{"formula": "HfSn4S4Se6", "sg": "P3m1", "xc": "DD-RSH-CAM", "computed band gap [eV]": 1.34}
{"formula": "FePt2Zn", "sg": "P4/mmm", "xc": "DFT (PBEsol)", "volume per atom [Å³ per atom]": 13.7}
{"formula": "W5Co", "sg": "Cmmm", "case": "uniaxial strain ∥ [100]: -2.25%, transverse dimensions constant", "xc": "BEEF-vdW", "magnetic moment [μB/atom]": 0.27}
{"formula": "TaRuCo2", "sg": "I4/mmm", "case": "(001) in-plane biaxial strain of -0.8%", "xc": "DFT-LDA", "density of states within about 0.2 eV of the Fermi energy [states/eV per atom]": 0.846, "Fermi-surface average of v_F [10⁵ m/s]": 2.990}
{"formula": "PdAg3Au3In5", "sg": "P3m1", "xc": "SG4", "computed band gap [eV]": 0.00}
{"formula": "YCu2BiO2Se2", "sg": "Cmm2", "case": "at 5 GPa", "xc": "GW (G₀W₀@r²SCAN)", "computed E_g (direct) [eV]": 2.085}
{"formula": "Au2In4Bi", "sg": "I4mm", "xc": "DFT (PBEsol)", "ΔH_f [eV atom⁻¹]": -0.05}
{"formula": "Li2BaSiO4", "sg": "I-42m", "case": "(100) in-plane biaxial strain of -1%", "xc": "DFT (PBEsol)", "median optical transition energy E_med [eV]": 10.44, "E_strain [meV atom⁻¹]": 1.261, "direction-averaged in-plane stress σ_ip (positive for tension) [GPa]": -1.455}